Simulation summary

crystal & symmetry & method & optical dielectric constant ε$_∞$ calculated with HSE06 \\
\hline
Li$_6$SnGe$_2$O$_9$ & C2/m & HSE06, on the structure from r2SCAN & 3.26 \\